Calculated properties

| compound | symmetry | method | net spin moment [μB per atom] | measured |
|---|---|---|---|---|
| Sc2Fe | C2/m | DFT (r2SCAN) | 0.00 | - |
| La5Np2S12 | C2/m | r²SCAN+rVV10 | 0.26 | - |
| Ti6IrAu | Pm-3 | DFT (r2SCAN) | 0.12 | - |
| Fe3Pd4Pt | Pmma | DFT (r2SCAN) | 1.41 | - |
| La5In2Sb | I4/mcm | DFT (r2SCAN) | 0.06 | - |
| VRh4Zn2Sn | P4/mmm | DFT (r2SCAN) | 0.00 | - |
| Mg6FeGa2 | P-62m | DFT (r2SCAN) | 0.00 | - |
| NaYPuBr6 | P-31c | r²SCAN+U | 0.67 | - |
| Fe2RhBr8 | Cm | r²SCAN+U+rVV10 | 0.00 | - |
| MgNiRuP2 | I-4m2 | DFT (r2SCAN) | 0.00 | - |
| FeNi5P | P4/mmm | DFT (r2SCAN) | 0.00 | - |
| Sc2VPd9 | P4/mmm | DFT (r2SCAN) | 0.00 | - |
| Zr2TiIr3 | Imma | DFT (r2SCAN) | 0.00 | - |
| Sc2Cr4Ge3C3 | C2/c | DFT (r2SCAN) | 0.00 | - |
| SrLa2Co3O9 | P-1 | r²SCAN+U | 0.33 | - |
| Ag2BiV3S6 | P-62m | DFT (r2SCAN) | 0.00 | - |
| FeBON | P4/nmm | DFT (r2SCAN) | 0.00 | - |
| Ta2S3 | P6_322 | DFT (r2SCAN) | 0.00 | - |
| Ti5VRh6 | Immm | DFT (r2SCAN) | 0.00 | - |
| Hf4Ni15Ga | P4/mmm | DFT (r2SCAN) | 0.01 | - |
| Ag5Al2F12 | C2/m | DFT (r2SCAN) | 0.00 | - |
| NbVO4 | Cmm2 | r²SCAN+U | 0.00 | - |
| La6CoCl10 | P-1 | r²SCAN+rVV10 | 0.00 | - |
| Sc3Np(BO3)4 | C2 | DFT (r2SCAN) | 0.20 | - |
| MgFeRhO4 | P4_122 | r²SCAN+U | 0.00 | MgFeRhO4 (spinel, Fd-3m): saturation moment per atom 0.109 μB (polycrystal) |
| Sc6MnCo2 | Immm | DFT (r2SCAN) | 0.00 | - |
| Mn2PdCuSb2 | R3m | DFT (r2SCAN) | 1.51 | - |
| Na2NiFeF7 | Imma | r²SCAN+U | 0.27 | saturation moment per atom 0.136 μB (weberite type) |
| La3Co2Si2 | Pbcm | DFT (r2SCAN) | 0.00 | - |
| NbCr4Sn | F-43m | DFT (r2SCAN) | 0.00 | - |
| BaSrInWO6 | C2/c | r²SCAN+U | 0.00 | - |
| FrHfCl14 | P1 | r²SCAN+rVV10 | 0.06 | - |